DFT results

formula, case, method, remark, result
reaction Rh(CH2CHCH2)(CO)2(g) → Rh(s) + 1/2 CH3CHCH2(g) + 1/2 CH2CCH2(g) + 2 CO(g), -, CCSD(T) with measured sublimation enthalpies, -, reaction enthalpy at 298 K 0.83 eV
gaseous Sn(OH)4⁺, "doublet, cation of: tetrahydroxotin", ωB97X-D3(BJ), -, energy of zero-point vibrations 1.441 eV
"bromine-passivated (2×1) reconstruction of the silicon (001) surface, outside the reaction site", "reaction AsH3(g) → AsH2* + H* (dissociative adsorption) at the two atoms of one dimer (bare Si and bare Si), surface cell area 2.36 nm²", r²SCAN+rVV10, -, As-Si internuclear distance across the new bond in the optimized product structure 2.39 angstrom; H-Si internuclear distance across the new bond in the optimized product structure 1.49 angstrom
Ru(0001) surface with a 1/4 ML p(2×2) oxygen adlayer in hcp hollow sites, "F atom (bonded to Ru of the surface; one of 2 alike) of reacted SF6 (split into F3S (with no bond to the surface) and 3 × F (on Ru)), surface coverage 0.99 nm⁻²", r²SCAN ΔSCF on r²SCAN+rVV10 geometries, not checked against measurements; other products may be lower, "chemical shift of the fluorine 1s binding energy relative to fluorine bonded to sulfur in SF6 vapour, corrected by adding the work function of the adsorbate-free surface -6.67 eV; F 1s CLS in the initial-state approximation, relative to F bonded to S in gas-phase SF6, after addition of the adsorbate-free slab's work function -2.58 eV; final-state contribution to the F 1s core-level shift relative to F bonded to S in gas-phase SF6, with the work function of the adsorbate-free surface added -4.09 eV"
amorphous indium-gallium oxide (2:1 In:Ga), "O atom (bonded to 3 In and 1 Ga at 1.93 to 2.45 Å), defect-free, melt-quenched sample 2", LAK on r²SCAN geometries, such values missed their lab check; a learned potential made the glass, ¹⁷O quadrupole coupling constant (C_Q) 3.39 MHz
amorphous indium-gallium oxide (1:1 In:Ga), "Ga atom (bonded to 4 O at 1.84 to 1.85 Å), defect-free, melt-quenched sample 4", HSE06 on r²SCAN geometries, such values missed their lab check; a learned potential made the glass, C_Q(⁷¹Ga) -9.8 MHz
amorphous SiO2 with 4.1 OH per nm², "etch step (*O)3Si(OH) + H2O(g) + H2O(g) → (*O)2Si(OH)2 + *OH + H2O(g) (H2O breaking the Si-O back bond, with a second H2O as the proton's relay), at a site where one Si atom starts bonded to O at 1.59, O at 1.61, O at 1.64, O at 1.65 Å, 1.45 nm² cell", transition-state theory on HSE06-D3(BJ)//r²SCAN+rVV10, "r2SCAN+rVV10 missed its lab check on barriers; a higher saddle may lie on the way; one patch of a glass that a learned potential made; one site of one small amorphous model; the surface is metastable, as it has a lower form", "lg(k/s⁻¹) at 25 °C, reactant already adsorbed -12.2; lg(k/s⁻¹) at 250 °C, reactant already adsorbed -2.2; lg(k/s⁻¹) at 600 °C, reactant already adsorbed 3.1"
an isolated pair of neutral Sc and Nb atoms, "lowest electronic state found, spin-unrestricted", scalar-relativistic CCSD(T), unlike r2SCAN's, net number of unpaired spins at a separation of 0.4 Å 2; net number of unpaired spins at a separation of 0.45 Å 0.00; net number of unpaired spins at a separation of 1.2 Å 2; net number of unpaired spins at a separation of 1.3 Å 2; net number of unpaired spins at a separation of 1.4 Å 2; net number of unpaired spins at a separation of 1.5 Å 2
gaseous C5F12, name: perfluoropentane, r²SCAN-D4//ωB97X-D3(BJ), -, IE_ad 11.04 eV
a-InGaZnO4 (cooling rate 3 K/ps), "O atom (bonded to 2 In, 1 Ga and 1 Zn; 3.59 Å from the defect) at an O vacancy (charge 0; the missing O was bonded to 3 In; nearest metals In at 1.9 Å, In at 2.0 Å, In at 2.1 Å, Zn at 2.9 Å and Ga at 3.4 Å)", r2SCAN meta-GGA, such values missed their lab check; a learned potential made the glass, ¹⁷O quadrupole coupling constant (C_Q) -2.30 MHz; asymmetry parameter of the nuclear quadrupole interaction 0.41
short-circuited TaN(111)/wz-Al0.75Y0.25N(0001)/TaN(111) heterostructure with each electrode terminated by its N plane, "8 cation layers thick, ordered alloy with zigzag minority-cation chains, rock-salt TaN strained to match the film, abrupt single-domain model, interface with the polarization pointing toward it", r²SCAN+rVV10, not checked against measurements; the electrode is strained by up to 7.8%; an electrode reconstructed, areal number density of film Al to electrode Ta contacts 8.1 per nm²; smallest interatomic separation between film-side Al and electrode-side Ta 3.39 angstrom; average Al(film)–Ta(electrode) contact distance 3.43 angstrom; areal number density of film Y to electrode Ta contacts 8.1 per nm²; smallest interatomic separation between film-side Y and electrode-side Ta 3.54 angstrom; average Y(film)–Ta(electrode) contact distance 3.64 angstrom
step from cyclo[CH(O)CHCH2CHCHCH]* and O* (initial state) to cyclo[CCH(O)CHCH2CHCH]* and OH* (final state) on the Ir(211) facet, -, harmonic transition-state theory on r²SCAN+rVV10//rev-vdW-DF2, the same calculation in rev-vdW-DF2 missed its lab check on barriers, "log10 of the forward rate constant in s⁻¹ at 200 °C, per site at unit coverages -3.9; log10 of the forward rate constant in s⁻¹ at 300 °C, per site at unit coverages -0.9; log10 of the forward rate constant in s⁻¹ at 400 °C, per site at unit coverages 1.2; log10(k_rev/s⁻¹) at 300 °C, per site at unit coverages 0.7"
dissociation of adsorbed AlH3F into adsorbed AlH3 and F on the Al/Rh-terminated RhAl(110) surface, -, rev-vdW-DF2, this method puts whole depositions too far uphill, reaction energy for separately adsorbed reactants and products 1.00 eV
CH3CH(CH3)NCCH3 adsorbed on Al/Ni-terminated NiAl(110), -, optB88-vdW//rev-vdW-DF2, the same calculation in rev-vdW-DF2 missed its lab check, "formation energy E_f with respect to gaseous CH4, NH3 and H2 3.55 eV"
unsupported 6-cation-layer Hf0.5Zr0.5O2 (100) slab cleaved from the monoclinic P21/c phase, "alternating Hf/Zr layers, 1 substitution(s) of 2 F for one O per 27 Å² cell on each side", one-shot HSE06 on r²SCAN+rVV10 orbitals and geometries, this method missed its lab check; the k-mesh can miss a band edge, ionisation energy I from bulk E_v at the face with higher E_vac 9.83 eV; ionisation energy from the bulk band edge (face with the lower vacuum level) 9.72 eV
the reaction MoO2(NH2)Cl* → MoO2(HCl)(NH)* on Mo/N-terminated β-Mo2N(001), -, r²SCAN+rVV10//rev-vdW-DF2, "the same calculation in rev-vdW-DF2 missed its lab check; the program warned about an electronic state; probably too high; no saddle, and the path may rise further; the top lies below the separated reactants or products", energy barrier of the proposed pathway from the adsorbed reactant 2.82 eV